Calculated properties

* α-cristobalite SiO2(101) slab bearing 4.9 single silanols (≡Si-OH) per square nanometer of surface, band of the antisymmetric Mo-Cl stretch of Cl bonded to Mo (the lower in wavenumber of 2 such; one mode per cell) at the reacting site before the step O-MoCl4* + AlEt3 → O-MoEtCl3* + AlEt2Cl (earlier: MoCl5 binds at O-H and loses Cl as HCl), cell area 1.6 nm²: r2SCAN+rVV10 (remark: such values missed their lab check in r2SCAN+rVV10; less sure, as it couples to atoms that were held) harmonic vibrational wavenumber ν̃ 376 cm^-1
* hydroxylated (-111) surface of monoclinic HfO2 with 2.3 terminal OH/nm² and 2.3 bridging OH/nm², band of the bend of OH bonded to two Hf (the higher in wavenumber of 2 such; one mode per cell) at the reacting site before the step O-H* + AlMe3 → O-AlMe2* + CH4, cell area 1.3 nm²: DFT-PBEsol (remark: such values missed their lab check in r2SCAN+rVV10) harmonic vibrational wavenumber ν̃ 1147 cm^-1
* alpha-Al2O3 (space group R-3c, no. 167), pair made of silicon incorporated on the aluminum sublattice and an oxygen self-interstitial (Si_Al–O_i), charge -3, C1 symmetry, local vibrational mode: the only one found about its light atoms, mostly of atoms other than the defect's Si and O: DFT-r2SCAN (remark: its lab check passed, but had no case like this; may depend on the cell's size and k-points) ω_harm 957 cm^-1, harmonic wavenumber after ¹⁶O → ¹⁸O isotopic substitution of the defect's oxygen 953 cm^-1, ω_harm (¹⁶O→¹⁸O, one O at 1.78 Å from defect Si) 931 cm^-1
* Si(001)-2×1 surface without adsorbates, band of the antisymmetric Sn-H stretch of SnH3 bonded to Ge (one mode per cell) at the reacting site after the step SnH4(g) → SnH3* + H* (at neighbouring atoms of two dimers in one row (bare Ge and bare Ge)), cell area 2.4 nm²: r2SCAN+rVV10 (remark: the product may have lower forms) harmonic vibrational wavenumber ν̃ 1934 cm^-1, anharmonicity-corrected wavenumber (Morse model) 1870 cm^-1, harmonic frequency with H replaced by D 1375 cm^-1
* amorphous InGaZnO4 with 6.9 OH per nm², band of the symmetric C-H stretch of CH3 bonded to Al (one mode per cell) at the reacting site after the step O-H* + O-AlMe2* → (O)2AlMe* + CH4 (earlier: AlMe3 monomer binds at O-H and loses Me as CH4), 1.2 nm² cell: rev-vdW-DF2 (remark: such values missed their lab check in r2SCAN+rVV10; one small patch, and a learned potential made the glass; the product may have lower forms) harmonic vibrational wavenumber ν̃ 2924 cm^-1
* wurtzite GaN (space group P63mc, no. 186), boron incorporated on the gallium sublattice (BGa), charge +1, C3v symmetry, local vibrational mode: the 3rd highest of 6, mostly of atoms other than the defect's B, in a phonon gap: HSE06 at r2SCAN's lattice (remark: its lab check passed, but had no case like this) ω_harm 500 cm^-1
* a-Si3N4 surface (4.3 NH2 nm⁻², 4.3 NH nm⁻²), band of the bend of NH bonded to Hf and two Si (the lower in wavenumber of 2 such; one mode per cell) at the reacting site after the step N-H* + Hf(NMe2)4 → N-Hf(NMe2)3* + HNMe2, cell area 1.2 nm²: DFT-PBEsol (remark: such values missed their lab check in r2SCAN+rVV10; one small patch, and a learned potential made the glass; the product may have lower forms) harmonic vibrational wavenumber ν̃ 946 cm^-1
* bare Mo(110), band of the bend of CH bonded to two C and two Mo (mixed with the C-C stretch of CH bonded to two C and two Mo; C-C stretch of CH bonded to two C and Mo; the 2nd highest in wavenumber of 7 such; one mode per cell) at the reacting site before the step C5H5* + H* → CpH (earlier: CpH dissociates at a bond to H), 1.1 nm² cell: rev-vdW-DF2 (remark: such values missed their lab check in r2SCAN+rVV10) harmonic vibrational wavenumber ν̃ 1256 cm^-1